Calculated properties

According to r2SCAN+rVV10, an adsorbed nickel cluster of 6 atoms on clean TaC(100) (before reaction with the surface) (remark: this method missed its lab check; the heaped form may be barely stable, or a saddle) has a total energy difference, heaped or upright configuration minus flat-lying configuration of 0.29 eV.

According to harmonic transition-state theory on optB88-vdW//rev-vdW-DF2, the reaction SiH2N(CH3)2* → SiHN(CH3)2* + H* on Co/Si-terminated CoSi2(110) (remark: the same calculation in rev-vdW-DF2 missed its lab check on barriers) has a log10 of the reverse rate coefficient in s⁻¹ per surface site at 300 °C, for unit coverages of the reacting species of 12.3.

According to rev-vdW-DF2, an ordered monolayer of the carboxylic acid C8H8O2 (R-COOH → RCOO* + ½ H2, R = benzyl) on bare Cu(100) surface (5.26 molecules/nm², 2 per cell) (remark: this kind of calculation missed its lab check; such changes were mostly too negative) has a ΔΦ of -0.61 eV.

According to r2SCAN, Ti-site Cu in anatase titanium dioxide (I4<sub>1</sub>/amd) (overall spin moment 2 μB when the defect charge is -1, 1 μB when it is -2) (remark: such energies were too low in their lab check) has a vertical luminescence energy for conduction-band electron capture, initial defect charge -1 of 0.33 eV and a vertical photoionisation energy for electron release from charge state -2 of 2.04 eV.

According to rev-vdW-DF2, the band of the Mo-Cl stretch of Cl bonded to Mo (mixed with the antisymmetric Ti-N stretch of N bonded to Mo and three Ti; one mode per cell) at the reacting site after the step N-H* + MoO2Cl2 → N-MoO2Cl* + HCl on TiN(111) terminated with a complete NH layer continuing the N sublattice (cell covering 0.9 square nanometres) (remark: not checked against measurements; an idealized termination; the product may have lower forms) has an infrared band strength per cell for out-of-plane polarisation of 7.8 km/mol.

According to LAK on r2SCAN geometries, an O atom (bonded to 3 In and 1 Zn; 2.87 Å from the defect) at an O vacancy (charge +2; the missing O was bonded to 4 In; nearest metals In at 2.3 Å, In at 2.4 Å, In at 2.5 Å, In at 2.8 Å and Zn at 3.4 Å) in amorphous In-Zn-O with In:Zn = 2:1 (remark: such values missed their lab check; a learned potential made the glass) has an electric quadrupole coupling constant C_Q of the O-17 nucleus of -3.36 MHz.

According to HSE06, Ca on Al's site next to Mg on Al's site in alpha-Al2O3 (R-3c) (in its lowest form at each charge) (remark: not checked against measurements) has a change in defect formation energy at -1.5% volumetric strain under hydrostatic deformation, charge state 0 of 438 meV, a change in defect formation energy at +1.5% volumetric strain under hydrostatic deformation, charge state 0 of -440 meV, a change in defect formation energy at -2% biaxial strain in the (001) plane for charge state 0 of 941 meV, a change in defect formation energy at +2% biaxial strain in the (001) plane for charge state 0 of -985 meV, a strain-induced shift in formation energy for the lowest-energy defect orientation, uniaxial stress along [100], -1% strain, q = 0 of 118 meV and a strain-induced shift in formation energy for the lowest-energy defect orientation, uniaxial stress along [100], +1% strain, q = 0 of -230 meV.

At the TASK level, a near-interfacial V_O center in the Al<sub>2</sub>O<sub>3</sub> (amorphous)/β-Ga<sub>2</sub>O<sub>3</sub>(-201) stack (3.4 Å deep in the a-Al<sub>2</sub>O<sub>3</sub> layer measured from interface 1, bonded to 3 Al) (remark: one site in one model; shallow levels aren't counted; a lower structure may be missing) shows a stable charge state at E<sub>F</sub> = VBM of β-Ga<sub>2</sub>O<sub>3</sub> of 2 e and a stable defect charge with Fermi energy at the conduction band bottom of β-Ga<sub>2</sub>O<sub>3</sub> of 0.00 e.

At the r2SCAN level, O-site N adjacent to O-site N in monoclinic hafnium oxide (O sites with 3 Hf ligands, mean bond length 2.08 Å, and 3 Hf ligands, mean bond length 2.08 Å, net spin moment 1 μB when the charge is +3 and 2 μB when it is +2, metastable geometry at charge +2) (remark: it has rearranged away from the named sites; the host also self-traps holes; such energies were too low in their lab check) shows a vertical luminescence energy for valence-band hole capture, initial defect charge +2 of 0.24 eV and a vertical optical ionization energy, hole to the valence band, initial charge state +3 of 2.89 eV.

At the r2SCAN level, interstitial H in amorphous In-Ga-Sn-Zn oxide (In:Ga:Sn:Zn = 2:1:1:2) (N = 145 atoms, sample 2) (remark: a learned potential made the glass; not checked against measurements; the RPA puts such levels lower in energy) shows a thermodynamic transition level (+1/-1) below E<sub>C</sub> (most favorable site per charge state, only hydride configurations at q = -1) of -1.37 eV.

According to LAK ΔSCF on r2SCAN geometries, an O atom (neighbours Ga at 1.85 Å (which has 4 O), Ga at 1.87 Å (4 O), Ga at 1.97 Å (5 O)) (the lower in initial-state shift of 2 such) in amorphous Ga-Zn-O with Ga:Zn = 2:1 (undefected host, quenched structure no. 3) (remark: not checked against measurements; a learned potential made the glass) has a XPS chemical shift ΔE<sub>b</sub> of the O 1s level relative to its mean in the defect-free film of 0.28 eV.

At the LAK on r2SCAN geometries level, Al-site-doped AlAs (F-43m) with 6.8×10²⁰ Zn atoms per cm³ (3.12% of that sublattice) (non-SOC calculation, ordered array of neutral impurities, host at its undoped r2SCAN lattice constants) (remark: the same calculation in HSE06 missed its lab check) shows a computed bandgap shift of the undoped host with the same number of holes and a uniform compensating background of 0.021 eV, a conductivity effective mass of the undoped host with an equal hole concentration in jellium of 0.571 m_0 and an unscreened ħω_p (undoped host, same hole concentration in jellium) of 1.28 eV.

According to r2SCAN+rVV10, Mg-site Ru in Mg<sub>3</sub>CdTe<sub>4</sub> (P-43m) (atomically ordered alloy) (remark: this charge state isn't settled) has a net atomic charge of Ru from Bader analysis, defect charge state 0 of 0.40 e.

According to r2SCAN, La-site vanadium in hexagonal lanthanum oxide (P-3m1) (net spin moment: 3 μB for charge -1, 4 μB for charge -2, metastable defect configuration for charge -1) (remark: it has rearranged away from the named sites; from an extrapolated curve; such values missed their lab check) has a reorganisation energy λ for q = -2, starting at the q = -1 equilibrium geometry of 0.91 eV and a Huang–Rhys factor for lattice relaxation after the charge-state change -1 → -2, evaluated in charge state -2 of 27.

At the r2SCAN level, C11b WSi<sub>2</sub> (114)[1-10] symmetric tilt grain boundary containing interstitial C (solute coverage of one atom per 0.82 nm²) (remark: not checked against measurements) shows a change in ideal work of separation per segregant atom, Rice-Wang thermodynamic model, segregant at its most favourable site on either fracture surface (negative if embrittling) of -1.84 eV and a change in work of separation per unit area (solute at its most stable site on either fracture surface) of -0.36 J/m^2.

According to PBEsol, the hcp Ru (21-31) twin grain boundary with Co solute atoms (areal solute density 1.07 atoms/nm²) (remark: the same calculation in r2SCAN missed its lab check) has a segregation energy at the most favorable segregation site, referenced to the lowest-energy bulk Ru site (negative means segregation is favorable) of -0.50 eV.

According to PBEsol ΔSCF on r2SCAN+rVV10 geometries, a surface Co atom (bonded to H and 9 Co; level with the adsorbate-free surface's top heavy atom; one of 3 alike) beside reacted AlHMe2 (split into CH3Al (on Co), H (on Co) and CH3 (on Co)) on clean Co(0001) surface (adsorption density 1.19 nm⁻²) (remark: its lab check passed, but had no case like this; its calibration, in a metal, may not carry over; other products may be lower; about the mean of a spin-split line) has a Co 2p3/2 binding energy (referenced to the Fermi level, calibrated to one measured line) of 778.20 eV.

According to r2SCAN-D4//ωB97X-D3(BJ), the gas-phase ligand exchange Al(CH3CH(CH3)O)(CH3)2 + GeH4 → AlH(CH3)2 + GeH3OCH(CH3)2 (remark: not checked against measurements) has a Δ<sub>r</sub>H(298 K) of 125.2 kJ mol⁻¹.

According to RPBE//rev-vdW-DF2, the reaction Ti(CH3)Cl3* → TiCl3* + CH3* on Al-terminated γ-TiAl(110) precovered with 6.6 C2H5 per nm² (1.37 nm² of surface per periodic cell) (remark: the surface itself rearranges; an adsorbed state may be short-lived; the barrier may be far too high, as the path may not begin at the reactant's lowest pose; the layer rearranges into a higher form than its reference, and a lower one may exist; may include a further rebuilding of the surface; the reactant is unbound in this method, so this means little) has an E<sub>a</sub> from the adsorbed reactant of 4.99 eV.

At the optB88-vdW//rev-vdW-DF2 level, the reaction CH3CH2I* → CH2CH2I* + H* on Mo(110) precovered with 10.7 O per nm² (1.12 nm² cell) (remark: the same calculation in rev-vdW-DF2 missed its lab check on clean surfaces' barriers; the layer has a lower arrangement that the search missed; the barrier may be too high, as the path starts above the reactants' lowest state; the layer rearranges into a higher form than its reference, and a lower one may exist; any barrier to entering the layer is left out; further bonds break past the saddle) shows an apparent activation barrier, referenced to the gas-phase reactant of 0.00 eV.

According to DD-PBE0 on HSE06 geometries, a Si-on-Hf antisite defect adjacent to a Si-on-Hf antisite defect in HfSiO<sub>4</sub> (hafnium silicate) (I4<sub>1</sub>/amd) (charge -1, spin 1/2, about C1 symmetry, nucleus: O with 2 Si at 1.60 to 1.63 Å, 2.75 Å from the atom with the most spin) (remark: this charge is never the stable one) has a ¹⁷O hyperfine coupling (A<sub>xx</sub> + A<sub>yy</sub> + A<sub>zz</sub>)/3 of -68.0 MHz, a uniaxial hyperfine constant b of the oxygen-17 nucleus (A∥ = a + 2b) of -6.58 MHz, a quadrupolar coupling constant χ of oxygen-17 of -5.45 MHz and a Voronoi spin population of the atom of 0.059 electrons.

At the rev-vdW-DF2//r2SCAN+rVV10 level, the reaction Ga(CH3)3(g) + H* → Ga(CH3)2* + CH4(g) (exchange with a surface group; the molecule's C atom bonds to the surface group's H atom, and the rest of the molecule stays on the surface) at a surface In atom on H-covered InN(0001) (H on three top atoms in four, 1.30 nm² cell) (remark: not checked against measurements) shows a precursor-state adsorption energy before reaction (negative = bound) of -0.85 eV, an E(separated products) − E(separated reactants) of -1.48 eV, an E(adsorbed products) − E(separated reactants), before desorption of -1.58 eV and an E<sub>des</sub> (product) of 0.10 eV.

At the optB88-vdW//rev-vdW-DF2 level, the splitting of adsorbed CH<sub>2</sub>CHCH<sub>2</sub> into adsorbed CH<sub>2</sub>CCH<sub>2</sub> and one hydrogen adatom on Si-terminated NiSi<sub>2</sub>(111) with silicon predeposited at an areal density of 2.6 atoms/nm² (1.15 nm² of surface per periodic cell) (remark: not checked against measurements; the surface itself rearranges) shows a ΔE of reaction with adsorbates at infinite separation of 0.01 eV.

At the PBEsol level, a single hafnium adatom at an A-type step, with its square microfacet, on Pd(111) (remark: the same calculation in r2SCAN+rVV10 missed its lab check on metal adatoms; the adatom is metastable, as it's lower once it enters or rearranges the surface) shows an E<sub>ads</sub> at the step foot (vs. free atom, negative = bound) of -9.574 eV.

According to r2SCAN+rVV10, a wurtzite-type Ga<sub>0.67</sub>Sc<sub>0.33</sub>N(0001) capacitor with Al-terminated NiAl(001) electrodes at zero bias (8 cation layers thick, ordered alloy with zigzag minority-cation chains, CsCl-type NiAl strained to match the film, abrupt interfaces, single domain) (remark: not checked against measurements) has a zero-field P<sub>z</sub> of the mid-film structure (layered hexagonal reference) of 119.2 μC/cm2, a displacement field D in the middle of the film of 122.5 μC/cm2, a relative change in out-of-plane lattice spacing from bulk to film center at the same in-plane lattice of 0.4 % and an average out-of-plane polar cation–anion displacement in the bulk of 0.58 angstrom.

At the RPBE at r2SCAN's lattice level, Ti on Si's site next to interstitial N in 4H-SiC (P63mc) (4H polytype, charge +2, Cs symmetry, local vibrational mode: the only one, mainly a stretch of C-N) shows a harmonic vibrational frequency of 1508 cm-1.

According to RPBE on PBEsol geometries, Au_W at the 1/2⟨111⟩ edge dislocation in W (tungsten) (Im-3m) (slip vector 1/2⟨111⟩ on (110), line sense along ⟨112⟩, one defect per 7.7 Å of dislocation length) (remark: the same calculation in r2SCAN missed its lab check) has a defect–dislocation binding energy, positive for attraction of 1.47 eV.

At the ωB97X-D3(BJ) level, gaseous Pd(OH)(dmap)⁻ (doublet, anion of: (1-dimethylamino-2-propoxo)(hydroxo)palladium) shows a Hirshfeld charge of the palladium atom of 0.35 e, a charge on the hydroxy group from Hirshfeld population analysis of -0.58 e, a Hirshfeld charge on the 1-dimethylamino-2-propoxo ligand of -0.77 e, a Pd Hirshfeld spin population of 0.84, a Hirshfeld spin population on the hydroxo ligand of 0.03 and a Hirshfeld spin population on the 1-dimethylamino-2-propoxo ligand of 0.13.

At the r2SCAN level, an O atom (bonded to 1 In, 1 Ga and 2 Zn; 3.35 Å from the defect) at an O vacancy (charge 0; the missing O was bonded to 1 In, 1 Ga and 1 Zn; nearest metals Ga at 1.6 Å, Zn at 1.6 Å, In at 1.9 Å, Ga at 3.5 Å and Ga at 3.6 Å) in a-InGaZnO<sub>4</sub> (cooling rate 3 K/ps) (remark: such values missed their lab check; a learned potential made the glass) shows an electric quadrupole coupling constant C_Q of the O-17 nucleus of 2.59 MHz and an asymmetry η<sub>Q</sub> of the quadrupole coupling tensor of 0.47.

At the r2SCAN level, a Si dangling bond back-bonded to three O atoms near the Si(111)/SiO<sub>2</sub> interface, model 2 (1.2 Å into the amorphous SiO2 from interface 1, total charge 0, reaction: Si• + H2 → Si-H + H) (remark: one path at one site in one model; the same calculation in HSE06 missed its lab check) shows a forward activation energy of 0.42 eV, a reverse energy barrier of 0.08 eV and a ΔE = E<sub>final</sub> − E<sub>initial</sub> of 0.34 eV.

At the rev-vdW-DF2//r2SCAN+rVV10 level, the reaction La(NH2)3* → La vacancy + La(NH2)3(g) at a top La atom (originally bonded to 8 Cl) on (10-10)-oriented LaCl<sub>3</sub> surface (simulation cell with a 1.96 nm² cross-section parallel to the surface) (remark: not checked against measurements; a state may be metastable) shows an E<sub>des</sub> of the etch product of 4.67 eV.

According to r2SCAN+rVV10, an unsupported (001) nanosheet comprising 6 cationic layers of t-ZrO<sub>2</sub> (P42/nmc) (planes indexed using lattice constants 3.6, 3.6, 5.2 Å, after adsorption of 1 NH<sub>3</sub> on each face of the 26 Å² cell) (remark: not checked against measurements; the film left that phase as it relaxed, and what it became depends on the search; the bare film is only metastable) has a reaction energy per NH<sub>3</sub> taken up by the bare film (negative if exothermic) of -1.394 eV.